[PET-MAD-S 1.6 (machine-learned potential)] Ag3Au3Bi2 [Pm], at 1.5 GPa: volume = 20 Å³/atom
[PET-OMAD-S (machine-learned potential)] hexagonal LaH2F [P6/mmm]: volume = 17 Å³/atom
[MEAM (force field)] rhombohedral Ni3Al4 [R-3m]: volume = 14 Å³/atom
[GGA-PBEsol] tetragonal Mn3Al [I4/mmm]: volume = 12 Å³/atom
[r²SCAN] Ru9Pt [P-6m2], at 3 GPa: volume = 14 Å³/atom
[GGA-PBEsol] rhombohedral ordered YSc0.5In0.5N2 [R3m]: volume = 13 Å³/atom
[MACE-MPA-0 (machine-learned potential)] orthorhombic TiTaSiGe [Pmmn], biaxially strained by +1.2% in the (100) plane: volume = 16 Å³/atom
[SevenNet-0 (machine-learned potential)] orthorhombic BaSnTi2O7 [Imma]: volume = 13 Å³/atom
[GGA-PBE] tetragonal Fe2Co3Cu3 [P-4m2]: volume = 12 Å³/atom
[GGA-PBEsol] rhombohedral NbV2MoO6 [R3] (remark: doubtful): volume = 10 Å³/atom
[SevenNet-l3i5+D3(BJ) (machine-learned potential)] tetragonal KNaFeF4 [I4mm], [001] axis strained uniaxially by -2%: volume = 15 Å³/atom
[CHGNet 0.3.0 (machine-learned potential)] hexagonal ScFeGe [P-62m], [0001] axis strained uniaxially by -0.8%: volume = 16 Å³/atom